Crystal & Space group & Case & Theory & Remark & Result \\
\hline
Sc4IrZn3 & P4/mmm & neutral Ir vacancy, 32-atom cell & MS-B86bl & - & density of states within about 0.4 eV of the Fermi level 0.612 states/eV per atom \\
Hg$_{2}$CdSnS$_{4}$ & No. 82 & - & PET-OMAD-S (machine-learned potential) & doubtful: the cell and its end members may not have kept one structure & energy of mixing from SnHg3S4 and SnCd3S4 in the I-42m structure 1.823 meV/atom \\
Zn$_{2}$Ag$_{3}$CuSi$_{2}$S$_{8}$ & No. 1 & - & r²SCAN & - & volume 20.0 Å³/atom \\
Co$_{8}$ZrSc$_{3}$ & No. 160 & Hf$_{\mathrm{Sc}}$ (next to 12 Co, 1 Sc and 3 Zr), 1 in every 9 substituted & optB86b-vdW & - & density of states within about 0.4 eV of the Fermi level 1.292 states/eV per atom \\
Be$_{2}$H$_{3}$BO$_{5}$ & No. 1 & - & optPBE-vdW & doubtful: it includes the strain energy of another functional's geometry & energy of formation -2.13 eV/atom \\
ScAuIn & P63/mmc & (10-10) surface, 8.3 Å film & SOGGA & - & work function 3.23 eV \\
Al$_{2}$Pd$_{3}$Y & No. 194 & Co$_{\mathrm{Pd}}$ (4-fold site), 1 in every 24 substituted & HSE & - & density of states within about 0.4 eV of the Fermi level 0.328 states/eV per atom \\
CaLa2CBi & P4/mmm & neutral Bi-on-Ca antisite, 30-atom cell & GGA-PBEsol & - & density of states within about 0.4 eV of the Fermi level 0.437 states/eV per atom \\